First-principles data

With MS-B86bl, we obtain for the neutral S_{Te} defect in MoSTe [P-6m2] (54-atom cell, from the pure elements) (remark: doubtful: it includes the strain energy of another functional's geometry) a formation energy of -0.99 eV.
With HSE06, we obtain for the neutral O_{i} defect in BaCa2Zn2Ga2 [R-3m] (28-atom cell, from the pure elements) (remark: doubtful: it includes the strain energy of another functional's geometry) a formation energy of -4.62 eV.